1. Ni-Pd compound NiPd<sub>4</sub> (I4/m), (112) surface: r2SCAN meta-GGA surface energy 1.8 J/m²
2. Ta35WN18 (Cm), (10-1) surface: DFT (PBEsol) surface energy 3.3 J/m²
3. Ti<sub>12</sub>Pt<sub>2</sub>Au<sub>4</sub>C<sub>9</sub> (titanium platinum gold carbide) (P-3m1), (0001) surface: r2SCAN meta-GGA surface energy 0.8 J/m²
4. TiPd2Be (Fm-3m), (110) surface: r2SCAN meta-GGA surface energy 1.7 J/m²